Calculated properties

hydroxylated bixbyite In$_{2}$O$_{3}$(111) with 3.4 bridging OH/nm², reaction OH* + MeSO3H → O3SMe* + H2O (surface group's replacement), surface supercell of 1.78 nm² by rev-vdW-DF2//r²SCAN+rVV10 (remark: not checked against measurements; the product isn't quite the equation's) -> reaction energy (from the separated reactants to the separated products) -1.18 eV, reaction energy (from the separated reactants to the adsorbed products, before desorption) -2.08 eV, desorption energy of the gaseous product 0.90 eV
CH$_{3}$C on Si-terminated tetragonal WSi$_{2}$(112) by optB88-vdW//rev-vdW-DF2 (remark: the same calculation in rev-vdW-DF2 missed its lab check) -> formation energy (against CH4(g) and H2(g)) 1.32 eV
amorphous In-Ga-Zn-O (In:Ga:Zn = 2:1:2), Zn atom (bonded to 4 O at 1.91 to 1.99 Å), melt-quench model no. 1, without defects by r²SCAN with semicore states (remark: such values missed their lab check; a learned potential made the glass) -> quadrupole coupling C_Q of ⁶⁷Zn -10.3 MHz
single gas-phase pair of neutral Sc and Os atoms, state: lowest found, ratio: interaction energy / unscreened nuclear repulsion energy by scalar-relativistic r²SCAN (remark: not checked against measurements; lacks spin-orbit coupling, which matters here) -> screening function (1 Å apart) 0.00565, screening function (1.1 Å apart) 0.00368, screening function (1.2 Å apart) 0.00232, screening function (1.3 Å apart) 0.00137, screening function (1.4 Å apart) 0.000715, screening function (1.5 Å apart) 0.000283
otherwise H-covered Si(001)-2×1, with one Ge atom in the nearest like top site that isn't bonded to the site, reaction SiH2Cl2(g) → SiH2Cl* + Cl* (dissociative adsorption) at the two atoms of one dimer (bare Si and bare Si), 2.36 nm² cell by transition-state theory on HSE06-D3(BJ)//r²SCAN+rVV10 with a ωB97M-V cluster correction (remark: r2SCAN+rVV10 missed its lab check on barriers) -> log10 of the rate constant of crossing the barrier in s⁻¹ (from the adsorbed state, 800 °C) 11.4, log10 of the rate constant of crossing the barrier in s⁻¹ (from the adsorbed state, 1000 °C) 11.5
a free-standing (101) film of 6 cation layers cut from tetragonal (P42/nmc) Hf0.5Zr0.5O2, indexed on a 3.6 × 3.6 × 5.2 Å cell, Hf and Zr in alternate planes, bare, doped with 1 Si for Hf per 45 Å² cell, dopants in the outermost cation layer by r²SCAN+rVV10 (remark: not checked against measurements; the doped film is only metastable; the k-mesh can miss a band edge) -> ionisation energy (face near the dopants) 7.45 eV, ionisation energy (far face) 6.59 eV, electron affinity (face near the dopants) 3.68 eV, electron affinity (far face) 2.82 eV, theoretical band gap (counting any surface states) 3.77 eV
wurtzite-type AlN with magnesium substituted on 25% and zirconium on 25% of the cation sites, single-domain, fully relaxed Al$_{24}$Mg$_{12}$Zr$_{12}$N$_{48}$ supercell, one special quasi-random structure by DFT-r2SCAN (remark: not checked against measurements) -> elastic constant C11 267 GPa, elastic constant C12 134 GPa, elastic constant C13 123 GPa, elastic constant C33 166 GPa, elastic constant C44 94 GPa
gas-phase reaction Al(CH3CH2CH2CH2)(CH3)2 → Al(C2H5)(CH3)2 + C2H4 by transition-state theory on ωB97M-V//PBE0-D3(BJ) with Lindemann falloff (remark: this method missed its lab check on main-group rates) -> log10 of the rate constant in s⁻¹ (300 °C, in 100 Pa of N2) -2.3
gas-phase reaction Zn(NHMe)2 → ZnH(NHMe) + HN=CH2 by PBE0-D3(BJ) -> magnitude of the transition state's imaginary frequency 637 cm-1, C-H distance in the transition state (breaking bond) 1.659 Å, Zn-N distance in the transition state (breaking bond) 2.041 Å, Zn-H distance in the transition state (forming bond) 1.655 Å
polar orthorhombic (Pca21) Hf$_{0.5}$Zr$_{0.5}$O$_{2}$, in-plane cell vectors of the polar phase's (001) plane scaled by -2% biaxial strain, own orientation of lowest energy, one special quasi-random Hf$_{16}$Zr$_{16}$O$_{64}$ cell by DFT-r2SCAN (remark: not checked against measurements) -> energy relative to the polar Pca21 film -22.2 meV per formula unit
the gas-phase dissociation SiH3(OH) → SiH3 + OH by CCSD(T)//ωB97X-D3(BJ) (remark: not checked against measurements) -> bond dissociation energy at 0 K 5.24 eV
gas-phase reaction BCl2(OSiH3) → BCl2 + OSiH3 by a collision-limit estimate on ωB97M(2)//PBE0-D3(BJ) (remark: not checked against measurements) -> log10 of an upper bound on the high-pressure rate constant in s⁻¹ (200 °C) -50.3, log10 of an upper bound on the high-pressure rate constant in s⁻¹ (300 °C) -38.2, log10 of an upper bound on the high-pressure rate constant in s⁻¹ (400 °C) -29.7
amorphous In-Ga-Zn-O (In:Ga:Zn = 1:3:2), O atom (bonded to 2 Ga and 1 Zn at 1.84 to 1.91 Å), melt-quench model no. 3, without defects by HSE06 on r²SCAN geometries (remark: such values missed their lab check; a learned potential made the glass) -> quadrupole coupling C_Q of ¹⁷O 5.89 MHz
gas-phase dissociative electron attachment e⁻ + InMe3(NHMe2) → InMe2(NHMe2)⁻ (as loosely held pieces) + CH3 by r²SCAN-D4//ωB97X-D3(BJ) (remark: not checked against measurements) -> thermochemical threshold energy at 0 K 1.79 eV
gas-phase reaction Y(NEt2)3 + H2O → Y(NEt2)2(OH) + HNEt2 by PBE0-D3(BJ) (remark: not checked against measurements) -> reaction enthalpy at 298 K -61.7 kJ/mol, reaction entropy at 298 K and 1 bar 56 J/(mol K)
Gd-doped zinc-blende Al$_{0.67}$Sc$_{0.33}$N (12.5% of cations replaced), zero external stress, random alloy modelled by one Al$_{26}$Sc$_{16}$Gd$_{6}$N$_{48}$ SQS by DFT-PBEsol (remark: not checked against measurements) -> energy relative to the wurtzite phase 135.9 meV per formula unit
F at the asymmetric 52.2° grain boundary (3 -4 0)/(2 -11 10) (Σ75) in fcc Cu, lowest arrangement found, 2.09 solute atoms per nm² by LAK + Landauer transport (remark: the same calculation in r2SCAN missed its lab check on pure metals' clean boundaries; includes any change in the boundary's own structure) -> specific resistance added to the clean boundary's 0.141 fΩ m²
reaction Ni(iPr-amd)* → Ni* + iPr-amd* on Ni/Si-terminated NiSi(111), iPr-amd: N,N'-diisopropylacetamidinate by harmonic transition-state theory on rev-vdW-DF2 (remark: this method missed its lab check on barriers; DFT didn't follow the whole path) -> log10 of the forward rate constant in s⁻¹ (200 °C) 0.0, log10 of the forward rate constant in s⁻¹ (300 °C) 2.2, log10 of the forward rate constant in s⁻¹ (400 °C) 3.8, log10 of the backward rate constant in s⁻¹ (300 °C, per site at unit coverages) 2.3
amorphous InGaZnO4 (cooled at 270 K/ps), O atom (bonded to 2 In, 1 Ga and 1 Zn; 2.61 Å from the defect) at an O vacancy (charge +2; the missing O was bonded to 3 In and 1 Ga; nearest metals In at 2.2 Å, In at 2.3 Å, Ga at 2.3 Å, In at 2.7 Å and In at 3.4 Å) by HSE06 on r²SCAN geometries (remark: such values missed their lab check; a learned potential made the glass; the structure isn't a minimum in HSE06) -> quadrupole coupling C_Q of ¹⁷O -1.15 MHz
beta-Si$_{3}$N$_{4}$, Si$_{i}$ center, charge -1, spin 1/2, about Cs symmetry, nucleus: Si with 1 N at 2.08 Å and 1 Si at 2.28 Å, part of the defect and with the most spin by r²SCAN on HSE06 geometries (remark: the isotropic part lacks core polarization) -> isotropic ²⁹Si hyperfine coupling a -34.3 MHz, axial ²⁹Si hyperfine coupling b (A∥ = a + 2b) -82.6 MHz
gaseous C6F12O⁺, doublet, cation of: perfluoro(2-methyl-3-pentanone) by ωB97X-D3(BJ) -> least positive Hirshfeld charge on one F atom -0.05 e, most positive Hirshfeld charge on one F atom 0.01 e, least positive Hirshfeld charge on one C atom 0.09 e, most positive Hirshfeld charge on one C atom 0.25 e, Hirshfeld charge on the O atom 0.05 e, lowest Hirshfeld spin population on one F atom 0.00
amorphous Ga-Zn-O with Ga:Zn = 2:1, Ga atom (bonded to 4 O; 3.30 Å from the defect) at an O vacancy holding two H (charge +2; as one H on metal and a hydroxyl; the missing O was bonded to 3 Ga; nearest metals Ga at 1.6 Å, Ga at 2.0 Å, Ga at 2.3 Å, Zn at 3.1 Å and Ga at 3.2 Å) by HSE06 on r²SCAN geometries (remark: such values missed their lab check; a learned potential made the glass) -> quadrupole coupling C_Q of ⁷¹Ga -18.2 MHz
ZnTe, W$_{Zn}$ center by DD-RSH-CAM -> zero phonon line (electron capture at charge +1) 1.55 eV, relaxation energy (electron capture at charge +1) 0.22 eV, mean phonon energy (electron capture at charge +1) 19 meV, lower bound on the Huang Rhys factor (electron capture at charge +1) 11.9, classical barrier to nonradiative capture (electron capture at charge +1) 1.99 eV, emission peak if radiative (electron capture at charge +1) 1.33 eV
amorphous SiO2 with 4.1 OH per nm², reaction O-H* + MoO2Cl2 → O-MoO2Cl* + HCl at a full inhibitor layer of (dimethylamino)trimethylsilane (bound by SiMe3(NMe2) + H* → SiC3H9* + C2H7N; 2.8 per nm²), less one molecule per cell,, 1.45 nm² cell by r²SCAN+rVV10 (remark: one patch of a glass that a learned potential made; the slab has a lower form) -> reacting H-Cl distance at the transition state 1.47 Å, reacting Mo-O distance at the transition state 2.02 Å, reacting O-H distance at the transition state 1.32 Å, reacting Mo-Cl distance at the transition state 2.77 Å
single gas-phase pair of neutral Cr and Ir atoms, lowest electronic state found, relative to the separated-atom limit by scalar-relativistic ωB97M-V (remark: not checked against measurements) -> interaction energy (0.7 Å apart) 701.8 eV, interaction energy (0.8 Å apart) 395.7 eV, interaction energy (0.9 Å apart) 229.8 eV
amorphous In-Ga-O with In:Ga = 2:1, O atom (bonded to 2 In and 2 Ga; 3.81 Å from the defect) at interstitial H (charge -1; as a hydroxyl; nearest metals Ga at 2.4 Å, In at 2.5 Å, Ga at 2.6 Å, In at 2.6 Å and In at 2.7 Å) by HSE06 on r²SCAN geometries (remark: such values missed their lab check; a learned potential made the glass; metals trap two of the electrons, and in HSE06 such forms are almost never as stable as charge +1; the sign means little, as η is near 1) -> quadrupole coupling C_Q of ¹⁷O 3.31 MHz
a-AlOF, reaction Al* + 3 F* + 2 Sn(acac)2(g) → Al vacancy + AlF(acac)2(g) + 2 SnF(acac)(g) at a top Al atom (originally bonded to 4 F and 2 O), rebuilt surface structure, A$_{cell}$ = 1.39 nm² by ωB97M-V//r²SCAN+rVV10 (remark: r2SCAN+rVV10 missed its lab check on which materials etch; one site of one small amorphous model) -> overall reaction energy per atom removed 3.92 eV
amorphous In-Ga-Zn-O (In:Ga:Zn = 10:1:1), O atom (of a hydroxyl; neighbours Zn at 2.13 Å (which has 5 O), In at 2.20 Å (6 O), In at 2.28 Å (5 O); H at 1.003 Å; 1.0 Å from the defect) at interstitial H (charge +1; as a hydroxyl; nearest metals Zn at 2.4 Å, In at 2.6 Å, Ga at 2.6 Å, In at 2.7 Å and In at 2.8 Å) by LAK on r²SCAN geometries (remark: such values missed their lab check; a learned potential made the glass) -> quadrupole coupling C_Q of ¹⁷O -3.99 MHz, field-gradient asymmetry η 0.56
a 4-layer stack of MoSe2 in AbA BcB CaC BcB stacking, sites lettered from the bottom, anions in capitals by DFT (LDA) (remark: not checked against measurements) -> lattice constant (fixed at the lone layer's) 3.244 Å, electrostatic potential step (vacuum above minus below) -69.0 mV, out-of-plane 2D polarization (positive upward) -0.611 pC/m
an adlayer of SiF on Mo(110), 1.12 nm² cell by RPBE//rev-vdW-DF2 -> mean formation energy per adsorbate (13.4 per nm², against HF(g), SiH4(g) and H2(g)) -1.50 eV
amorphous In-Ga-O with In:Ga = 3:1, H atom (neighbours Ga at 1.58 Å (which has 3 O), In at 2.20 Å (5 O); nearest O at 2.50 and 2.71 Å) at an O vacancy holding two H (charge +2; as one H on metal and a hydroxyl; the missing O was bonded to 1 In and 2 Ga; nearest metals Ga at 1.7 Å, Ga at 2.2 Å, In at 2.4 Å, In at 3.2 Å and Ga at 3.4 Å) by HSE06 on r²SCAN geometries (remark: such values missed their lab check, which had only other elements; a learned potential made the glass; includes a lasting rearrangement of the glass) -> quadrupole coupling C_Q of ²H 0.070 MHz, field-gradient asymmetry η 0.11
amorphous HfO2 with 6.7 OH per nm², reaction O-H* + Hf(NMe2)4 → O-Hf(NMe2)3* + HNMe2 (Hf(NMe2)4 = tetrakis(dimethylamido)hafnium) at a full inhibitor layer of methanethiol (bound by MeSH + OH* → CH3S* + H2O; 3.3 per nm²), 1.19 nm² cell by optB88-vdW//r²SCAN+rVV10 (remark: not checked against measurements; from a constrained structure, not a true saddle; one patch of a glass that a learned potential made) -> transition-state energy (relative to the separated reactants) -1.48 eV, shift of the transition-state energy by the inhibitor (inhibited less uninhibited surface, each at its best site) 0.53 eV